- ZrIrGa5 (space group P4/mmm): BEEF-vdW E$_{form}$ -0.44 eV atom⁻¹
- rhombohedral Al1 Ga3 N3 P1 (space group R3m, rhombohedral): r²SCAN E$_{form}$ -0.60 eV atom⁻¹